When a substitutional niobium impurity (NbCu) in fcc copper (1 in every 27 substituted) is calculated with r2SCAN, the substitution energy is 1.6 eV. We ran r2SCAN on arsenic replacing selenium (AsSe) (next to 3 Mo) in TaMoSe₄ (space group P-6m2) (1 in every 16 substituted) (remark: doubtful: it includes the strain energy of another functional's geometry) and found that its substitution energy is 1.5 eV. When bismuth replacing lead (BiPb) in CdPbSTe (space group R3m) (1 in every 7 substituted) is calculated with PBEsol (remark: doubtful), the substitution energy is 0.4 eV. When a substitutional iodine impurity (ITe) in tellurium (Te) (space group P3₁21) (1 in every 27 substituted) is calculated with PBEsol (remark: doubtful: it includes the strain energy of another functional's geometry), the substitution energy is 0.0 eV.